DFT results

We ran r2SCAN on 14H-SiC (P3m1) and found that its average self-force constant of Si is 421 N/m and its average self-force constant of C is 406 N/m. When 2H-AuAlO2 is calculated with r2SCAN, the average self-force constant of Au is 195 N/m, the average self-force constant of Al is 296 N/m and the average self-force constant of O is 254 N/m.